dielectric-dependent PBE0 run on amorphous Al0.6Ti0.4O1.7 on 4H-SiC (remark: a learned potential made the glass) finished: calculated energy gap of the insulator = 5.855 eV
r²SCAN+rVV10 with HSE06 band edges run on I-42d CuGaS2(110) on F-43m ZnS(110) (remark: this method missed its lab check) finished: barrier height for electrons going from ZnS to CuGaS₂ = -0.30 eV
dielectric-dependent PBE0 run on amorphous Si0.7Ge0.3O2 on Si (remark: a learned potential made the glass; this method failed its lab check) finished: calculated energy gap of the insulator = 8.155 eV
r²SCAN+rVV10 run on PtSi(100) on a cubic TaN(100) substrate finished: work of separation W_sep = 2.72 J m⁻², smallest cross-interface atomic separation = 1.87 angstrom, work function difference (PtSi minus TaN) = 1.99 eV
r²SCAN+rVV10 with HSE06 band edges run on Ru(0001) on top of litharge-structured PbO(001) finished: Schottky barrier Φn = 0.68 eV
r²SCAN with HSE06 band edges run on interface between YAu and Ge(111) (remark: this method failed its lab check) finished: Schottky barrier Φn = 0.31 eV, Schottky barrier Φp = 0.35 eV
r²SCAN+rVV10 run on I-4 Ni3P(110) on F-43m BeS(110) (remark: this method failed a lab check: work of separation) finished: work of separation W_sep = 0.80 J m⁻²
r²SCAN+rVV10 run on HfSiS(001) on a HoRh(110) substrate finished: work of separation W_sep = 1.60 J m⁻², smallest cross-interface atomic separation = 2.48 angstrom, work function difference (HfSiS minus HoRh) = 1.01 eV
HSE06+SOC run on junction between GaAs₀.₉₃₇₅P₀.₀₆₂₅ and In₀.₄₃₇₅Ga₀.₅₆₂₅P on GaAs(110) finished: barrier height for electrons going from GaAs₀.₉₃₇₅P₀.₀₆₂₅ to In₀.₄₃₇₅Ga₀.₅₆₂₅P = 0.148 eV, barrier height for holes going from GaAs₀.₉₃₇₅P₀.₀₆₂₅ to In₀.₄₃₇₅Ga₀.₅₆₂₅P = 0.445 eV, calculated band gap Eg of GaAs₀.₉₃₇₅P₀.₀₆₂₅ = 1.349 eV, calculated band gap Eg of In₀.₄₃₇₅Ga₀.₅₆₂₅P = 1.942 eV
r²SCAN+rVV10 run on Td-MoTe₂ contact to 1L MoS₂ finished: work of separation without relaxation = 0.274 J m⁻², interface distance d = 3.421 angstrom, contact work function = 4.724 eV, change in E_vac after adding the 2D layer = 0.128 eV
r²SCAN+rVV10 run on R32 Ga7Te10(01-12) on P42/mcm AgTaF6(001) finished: work of separation W_sep = 0.63 J m⁻², smallest cross-interface atomic separation = 1.94 angstrom, interfacial dipole = -0.28 eV
r²SCAN+rVV10 run on Pnnm CrB4(101) on P63mc InN(10-10) (remark: this method failed a lab check: work of separation) finished: work of separation W_sep = 2.69 J m⁻²
r²SCAN with hybrid band edges run on amorphous Ba₀.₆Ti₀.₄O₁.₂N₀.₁₃/GaN insulator-semiconductor interface (remark: a learned potential made the glass) finished: barrier height for holes going from GaN to Ba₀.₆Ti₀.₄O₁.₂N₀.₁₃ = -0.106 eV
HSE06+SOC run on Mg0.375Zn0.625O/Mg0.25Zn0.75O on GaN(0001) (remark: this method failed a lab check: barrier for holes) finished: barrier height for holes going from Mg₀.₃₇₅Zn₀.₆₂₅O to Mg₀.₂₅Zn₀.₇₅O = -0.124 eV
r²SCAN+rVV10 with HSE06 band edges run on LaMg(100)/K₂HgO₂(001) interface (remark: this method failed a lab check: a barrier's change between two metals on one substrate) finished: Schottky barrier Φn = 2.60 eV, Schottky barrier Φp = 0.69 eV
r²SCAN+rVV10 run on FeRh(110) on a BAs(110) substrate (remark: this method failed a lab check: work of separation) finished: work of separation W_sep = 2.52 J m⁻²